Calculated properties

We ran r2SCAN on Au2As4OF23 in P1 and found that its electronic density of states near the Fermi level (within about 0.4 eV) is 0.096 states/eV per atom.
We ran HSE06 on In_Ti (6-fold site) in Ti2Ni in Fd-3m (1 of 16 replaced) and found that its electronic density of states near the Fermi level (within about 0.4 eV) is 0.551 states/eV per atom.